DFT results

According to PBEsol, Si: the Si(001) surface with 1 Al, 2 O and 1 H added, structure a3cc2f has an energy from the start of -0.94 eV.